Calculated properties

PBEsol+DMFT run on alpha′-CoFe finished: largest long-lived d-shell local moment in the paramagnetic state = 2.354 Bohr magnetons, largest instantaneous d-shell moment m_inst = 2.641 Bohr magnetons
PBEsol+DMFT run on V4AgAuS8 [Cm], external pressure of 4.5 GPa finished: largest long-lived d-shell local moment in the paramagnetic state = 0.414 Bohr magnetons, largest instantaneous d-shell moment m_inst = 1.825 Bohr magnetons, quasiparticle mass enhancement 1/Z = 1.436
PBEsol+DMFT run on Sc2MnAgC [P4/mmm], sheared by +2.25% between the [001] and [110] axes finished: largest long-lived d-shell local moment in the paramagnetic state = 2.536 Bohr magnetons, largest instantaneous d-shell moment m_inst = 2.963 Bohr magnetons
PBEsol+DMFT run on CaCu3O4 [Cmmm], -1% [010] uniaxial strain finished: largest long-lived d-shell local moment in the paramagnetic state = 0.472 Bohr magnetons, largest instantaneous d-shell moment m_inst = 0.911 Bohr magnetons, quasiparticle mass enhancement 1/Z = 3.629
PBEsol+DMFT run on Li3NbS2Se2 [Cmm2] finished: largest long-lived d-shell local moment in the paramagnetic state = 0.043 Bohr magnetons, largest instantaneous d-shell moment m_inst = 1.663 Bohr magnetons
PBEsol+DMFT run on MoNi3 [Pmmn] finished: largest long-lived d-shell local moment in the paramagnetic state = 0.146 Bohr magnetons, largest instantaneous d-shell moment m_inst = 1.794 Bohr magnetons, quasiparticle mass enhancement 1/Z = 1.345
PBEsol+DMFT run on LaNiSn [P63/mmc] finished: largest long-lived d-shell local moment in the paramagnetic state = 0.148 Bohr magnetons, largest instantaneous d-shell moment m_inst = 1.016 Bohr magnetons, quasiparticle mass enhancement 1/Z = 1.359
PBEsol+DMFT run on ScMnPb [Pnma] finished: largest long-lived d-shell local moment in the paramagnetic state = 3.379 Bohr magnetons, largest instantaneous d-shell moment m_inst = 3.551 Bohr magnetons